DFT results

## Mo2C [P-31m]
HSE06 results
computed energy gap: 0.00 eV
measured: MoC0.5 (alloy, β, hexagonal, P63/mmc): band gap 0 eV (a metal, no gap)